First-principles data

scalar-relativistic r²SCAN predicts that the isolated neutral He–V diatomic system (lowest electronic state found, the interaction energy over the bare nuclei's repulsion) (remark: not checked against measurements; r2SCAN's free V atom has a configuration that isn't the lowest in CCSD(T)) has a Coulomb screening factor for atoms 1 Å apart of 0.0193, a Coulomb screening factor for atoms 1.1 Å apart of 0.0133, a Coulomb screening factor for atoms 1.2 Å apart of 0.00889, a Coulomb screening factor for atoms 1.3 Å apart of 0.00586, a Coulomb screening factor for atoms 1.4 Å apart of 0.00382 and a Coulomb screening factor for atoms 1.5 Å apart of 0.00249. HSE06 ΔSCF on r²SCAN geometries predicts that Sb on N's site in beta-Si3N4 (P63/m) (charge 0, on the N site with 3 Si at 1.73 to 1.74 Å, atom: Sb with 4 Si at 2.34 to 2.91 Å and 4 N at 2.83 to 2.88 Å, part of the defect) (remark: such values missed their lab check, which had only other elements) has a Sb 3d BE shift referenced to the antimony-on-silicon defect with charge +1 of -4.47 eV. harmonic transition-state theory on r²SCAN+rVV10//rev-vdW-DF2 gives CHC* dissociation to C2* + H* at the (0001) surface of cobalt (remark: the same calculation in rev-vdW-DF2 missed its lab check on barriers) a log10(kf/s⁻¹) at 200 °C of 1.1, a log10(kf/s⁻¹) at 300 °C of 3.3, a log10(kf/s⁻¹) at 400 °C of 4.9 and a log10 of the site-normalized backward rate constant in s⁻¹ at unit coverages, 300 °C of 5.6. r²SCAN-D4//ωB97X-D3(BJ) gives the metathesis reaction SiBr₄ + AlCl₃ → SiBr₃Cl + AlBrCl₂ in the gas phase (remark: not checked against measurements) an enthalpy barrier at 298 K with respect to the free reactants on the singlet potential energy surface of 56.4 kJ/mol. ωB97M-V//ωB97X-D3(BJ) gives the gas-phase dissociation SnCl2(OMe)⁻ → SnCl(OMe) + Cl⁻ (remark: not checked against measurements) a fragmentation energy at 0 K of 2.04 eV. harmonic transition-state theory on optB88-vdW//rev-vdW-DF2 predicts that cyclo[C(CH₂CH₃)(O)CHCHCHCH](ads) → CH₃CH₂C(O)CHCHCHCH(ads) on Mo(110) (remark: the same calculation in rev-vdW-DF2 missed its lab check on barriers) has a log10(kf/s⁻¹) at 200 °C of 6.2, a log10(kf/s⁻¹) at 300 °C of 7.4, a log10(kf/s⁻¹) at 400 °C of 8.2 and a log10 of the reverse rate constant in s⁻¹ at 300 °C of 3.1. LAK on r²SCAN geometries gives an O atom (bonded to 3 Ga; 3.94 Å from the defect) at an O vacancy (charge +2; the missing O was bonded to 3 In and 1 Ga; nearest metals In at 2.2 Å, Ga at 2.2 Å, In at 2.4 Å, In at 2.9 Å and Zn at 3.5 Å) in InGaZnO₄ in the amorphous state (remark: such values missed their lab check; a learned potential made the glass) a NQCC C_Q for ¹⁷O of 6.42 MHz. rev-vdW-DF2//r²SCAN+rVV10 gives Mo(NtBu)2(NMe2)2 adsorbed on Si0.5Ge0.5(100)-(2×1), with one H on each dimer atom (coverage 0.41 per nm², intact) (remark: not checked against measurements; one random arrangement of the alloy) an adsorption energy E_ads (negative = exothermic) of -0.63 eV. scalar-relativistic MP2 predicts that an isolated pair of neutral Ti and Kr atoms (lowest electronic state found, spin-unrestricted) (remark: unlike r2SCAN's) has a net number of unpaired spins at a separation of 1 Å of 0.00, a net number of unpaired spins at a separation of 1.2 Å of 2, a net number of unpaired spins at a separation of 1.3 Å of 2, a net number of unpaired spins at a separation of 1.4 Å of 2, a net number of unpaired spins at a separation of 2 Å of 2 and a net number of unpaired spins at a separation of 2.2 Å of 2. optB88-vdW on rev-vdW-DF2 geometries gives an ordered monolayer of the alkyne C20H38 (Si-H* + R-C≡CH → Si-CH=CHR*, R = octadecyl) on (111)-oriented silicon passivated with one hydrogen atom on each topmost atom (3.91 molecules per nm², 2 per cell) (remark: this kind of calculation missed its lab check; such changes were mostly too negative) a coating-induced work function change Δφ from the vacuum level shift under flat-band conditions of -0.98 eV. DFT (r2SCAN) gives V_O with H and F added, near the amorphous HfO₂/amorphous InGa₃Zn₂O₈ interface (0.7 Å into the amorphous InGa3Zn2O8 from interface 1) (remark: one site in one model; shallow levels aren't counted) a stable charge state q for any EF in the a-InGa₃Zn₂O₈ gap of 2 e. DFT (r2SCAN) gives an O atom (bonded to 1 In, 1 Ga and 1 Zn; 3.08 Å from the defect) at interstitial H (charge +1; as a hydroxyl; nearest metals Ga at 2.4 Å, In at 2.6 Å, In at 2.6 Å, Zn at 2.7 Å and Zn at 2.9 Å) in amorphous multicomponent oxide with In, Ga and Zn cations in a mole ratio of 1:3:6 (remark: such values missed their lab check; a learned potential made the glass) a NQCC C_Q for ¹⁷O of 5.08 MHz and an asymmetry parameter η of the electric field gradient tensor of 0.46. HSE06 on r²SCAN+rVV10 geometries predicts that a suspended 6-cation-layer-thick TiO₂ membrane cut parallel to the (112) plane of anatase (I41/amd) (with 1 × (O replaced by 2 Cl) on each face per 29 Å² cell) (remark: this method missed its lab check; the k-mesh can miss a band edge) has an ionization energy from the bulk VBM averaged over both surfaces of 9.62 eV. ωB97M-V//ωB97X-D3(BJ) gives the gas-phase dissociative ionization e⁻ + Mo(CO)4(PH3) → Mo(CO)3(PH3)⁺ + CO + 2 e⁻ (remark: not checked against measurements; far from the other functionals) a minimum energy thermochemically required for the reaction at 0 K of 8.74 eV. RPBE predicts that Ge (Fd-3m) (under a constant hydrostatic tension of 2 GPa, in shear on (111) along [11-2], other stresses relaxed, stress and strain counted from the hydrostatic state) has a true (Cauchy) shear stress when sheared by 1.4% of 0.48 GPa, a true (Cauchy) shear stress when sheared by 3.5% of 1.18 GPa, a true (Cauchy) shear stress when sheared by 7% of 2.24 GPa, a true (Cauchy) shear stress when sheared by 10.5% of 3.15 GPa, a true (Cauchy) shear stress when sheared by 14% of 3.84 GPa and a true (Cauchy) shear stress when sheared by 17.5% of 4.38 GPa. optB88-vdW//rev-vdW-DF2 gives the reaction Ru(tmm)(CO)3* → Ru(CH2C(CH)CH2)(CO)3* + H* on Ru(0001) precovered with 7.5 H per nm² (1.59 nm² cell, tmm: trimethylenemethane) (remark: the same calculation in rev-vdW-DF2 missed its lab check on clean surfaces' barriers) a TS energy vs. gas-phase reactant of -2.59 eV and an ETS(covered) − ETS(clean), both relative to the gas phase of 0.14 eV.